Computed values

Pd₂TeSe₆ [P-31m] | DFT (PBEsol) | density of states within about 0.2 eV of the Fermi level 0.458 states/eV per atom